A slab cut parallel to the (111) plane of chromium (Cr) (about 11 Å thick) was studied in rVV10, where its density of states within about 0.2 eV of the Fermi level equals 1.026 states/eV per atom.

Zr₂NbC₂N (space group P-3m1, #164) was studied in GGA-PBE, where its density of states within about 0.2 eV of the Fermi level equals 0.266 states/eV per atom.